HSE06 predicts that a freestanding sheet of Ca1 Cl2 (-1.2% biaxial strain in its plane) has an EA of 1.86 eV.
PBE gives a sheet of SnPtS2Se2 an EA of 4.67 eV.
PBE predicts that a freestanding sheet of Mo3 S1 Se5 (+0.75% biaxial strain in its plane) (remark: doubtful) has an EA of 4.16 eV.
WC predicts that a freestanding sheet of Bi1 Sb5 Te9 has an EA of 4.29 eV.
PBEsol predicts that a freestanding sheet of Ge1 S1 Se7 Sn3 (remark: doubtful) has an EA of 5.45 eV.
PBEsol gives a freestanding sheet of Ga1 Te2 Tl1 (+0.75% uniaxial strain in its plane, at right angles to a shortest lattice vector) (remark: doubtful) an EA of 4.12 eV.
PBE+SOC predicts that a sheet of W2SSe3 (remark: doubtful) has an EA of 3.88 eV.
r²SCAN predicts that a freestanding sheet of Mo2 Se1 Te3 (-1% uniaxial strain along a shortest lattice vector) (remark: doubtful) has an EA of 4.00 eV.
HSE06 predicts that a freestanding sheet of Hf1 Se1 Te1 has an EA of 4.63 eV.
HSE06 gives a freestanding sheet of S4 Se2 Sn2 Ti1 (remark: doubtful) an EA of 5.57 eV.
HSE06@PBE gives a freestanding sheet of Hf1 S4 Zr1 an EA of 4.86 eV.
PBE0@PBE gives a sheet of CdBr2 an EA of 3.45 eV.